We ran DFT-r2SCAN on IrPt6Zn (space group C2/m) and found that its stiffness coefficient c11 is 368 GPa, its stiffness coefficient c12 is 222 GPa, its stiffness coefficient c13 is 193 GPa, its stiffness coefficient c22 is 347 GPa, its stiffness coefficient c23 is 216 GPa and its stiffness coefficient c33 is 377 GPa. We ran r2SCAN+rVV10 on SrSnSe2 (space group P21/m) and found that its V/N is 29.2 A^3/atom. When Ba3MnSb2O9 (space group C2/c) is calculated with r2SCAN+U shifted to the HSE06 gap, the b-axis refractive index at 589 nm is 2.00, the refractive index at 589 nm for light polarized at 8° to a is 2.00 and the RI at 589 nm (close to the ab-plane normal) is 2.01. We ran r2SCAN+rVV10 on La2GaAs (space group Cmcm) and found that its mean Bader charge on lanthanum atoms is 1.51 e, its mean Bader charge on gallium atoms is -1.25 e and its mean Bader charge on arsenic atoms is -1.77 e. When LiTlFe2Br8 (space group C2/m) is calculated with r2SCAN+U+rVV10, the Fe-projected spin moment magnitude from a calculation with spin-orbit coupling is 3.88 μ_B. When NiFe5(PO4)6 (space group P1) is calculated with r2SCAN+U, the electron density-of-states effective mass is 14 mₑ, the CB effective density of states at room temperature is 1.3e+21 cm^-3, the energy separation to the next conduction band of the same spin is 1.54 eV, the effective hole mass is 15 mₑ, the hole DOS mass mdh is 12 mₑ and the effective density of states in the valence band at room temperature is 1.1e+21 cm^-3. When Sr2Pd9Sn4 (space group P-3m1) is calculated with DFT-r2SCAN, the minimum palladium–tin bond distance d_min is 2.63 Å, the shortest Pd–Pd distance is 2.66 Å and the minimum strontium–palladium bond distance d_min is 3.16 Å. We ran r2SCAN+U on Rb3Ag2CrF9 (space group P-3m1) and found that its local magnetic moment on Ag is 0.30 μ_B and its local magnetic moment on Cr is 2.43 μ_B. When FeZn7 (space group Fm-3m) is calculated with DFT-r2SCAN, the mean Bader charge on iron atoms is 0.13 e and the mean Bader charge on zinc atoms is -0.02 e. When Sr2Zn2As3 (space group C2/m) is calculated with DFT-r2SCAN, the energy spacing of the two uppermost valence bands is 0.42 eV. We ran r2SCAN+U on Ti3VSb2(PO4)6 (space group R3) and found that its minimum phosphorus–oxygen bond distance d_min is 1.50 Å, its minimum titanium–oxygen bond distance d_min is 1.92 Å, its minimum antimony–oxygen bond distance d_min is 2.06 Å and its minimum vanadium–oxygen bond distance d_min is 2.14 Å. We ran DFT-r2SCAN on Sn-119 Mossbauer data on Sr2Pt3InSn4 (space group P-4m2) and found that its average Mössbauer isomer shift (IS) referenced to CaSnO3 or SnO2 is 1.75 mm/s.